r2SCAN gives interstitial oxygen diffusion in Ti2AlC in P63/mmc (remark: not checked against measurements; reaching this path from the most stable site may cost more) a migration barrier for diffusion within the (001) plane (without zero-point energy) of 1.43 eV and a migration barrier for diffusion within the (001) plane (with zero-point energy) of 1.42 eV.

r2SCAN gives interstitial hydrogen diffusion in V2N in P-31m (remark: not checked against measurements; reaching this path from the most stable site may cost more) a migration barrier for diffusion within the (001) plane (without zero-point energy) of 0.68 eV and a migration barrier for diffusion within the (001) plane (with zero-point energy) of 0.73 eV.

r2SCAN predicts that interstitial hydrogen diffusion in Nb2N in P-31m (remark: not checked against measurements; reaching this path from the most stable site may cost more) has a migration barrier for diffusion within the (001) plane (without zero-point energy) of 0.52 eV and a migration barrier for diffusion within the (001) plane (with zero-point energy) of 0.59 eV.

PBEsol on rescaled r²SCAN geometries gives interstitial oxygen diffusion in TiAl3 in I4/mmm (remark: not checked against measurements) a migration barrier for diffusion within the (001) plane (without zero-point energy) of 0.37 eV and a migration barrier for diffusion within the (001) plane (with zero-point energy from r2SCAN) of 0.37 eV.

r²SCAN+rVV10 on rescaled r²SCAN geometries gives interstitial hydrogen diffusion in TaB2 in P6/mmm (remark: not checked against measurements; the real crystal is probably full of vacancies, unlike this ideal one) a migration barrier for diffusion within the (001) plane (without zero-point energy) of 0.43 eV and a migration barrier for diffusion within the (001) plane (with zero-point energy from r2SCAN) of 0.41 eV.